Compound; Symmetry; Theory; Result
Pb2As3O6Cl; Pnma, No. 62; r²SCAN+rVV10; "average phonon frequency of the Pb atoms 75 cm-1; average phonon frequency of the As atoms 230 cm-1; average phonon frequency of the O atoms 417 cm-1; average phonon frequency of the Cl atoms 114 cm-1"
HgZnS2 (mercury zinc sulfide); P-4m2, No. 115; DFT (r2SCAN); "average phonon frequency of the Hg atoms 59 cm-1; average phonon frequency of the Zn atoms 142 cm-1; average phonon frequency of the S atoms 255 cm-1"
intermetallic CaZn2; Imma, No. 74; DFT (r2SCAN); "average phonon frequency of the Ca atoms 157 cm-1; average phonon frequency of the Zn atoms 119 cm-1"
L10 FePd; P4/mmm; DFT (r2SCAN); "average phonon frequency of the Fe atoms 175 cm-1; average phonon frequency of the Pd atoms 151 cm-1"
SrAg2SnSe2S2; C2; r²SCAN+rVV10; "average phonon frequency of the Ag atoms 77 cm-1; average phonon frequency of the Sr atoms 82 cm-1; average phonon frequency of the Sn atoms 146 cm-1; average phonon frequency of the Se atoms 134 cm-1; average phonon frequency of the S atoms 218 cm-1"
Zn3Te2Se; Cc, No. 9; r²SCAN+rVV10; "average phonon frequency of the Zn atoms 142 cm-1; average phonon frequency of the Te atoms 120 cm-1; average phonon frequency of the Se atoms 157 cm-1"
CrB6H16; P-1, No. 2; r²SCAN+rVV10; "average phonon frequency of the Cr atoms 164 cm-1; average phonon frequency of the B atoms 621 cm-1; average phonon frequency of the H atoms 1353 cm-1"
alpha-ferric oxide; R-3c, No. 167; r²SCAN+U; "average phonon frequency of the Fe atoms 249 cm-1; average phonon frequency of the O atoms 439 cm-1"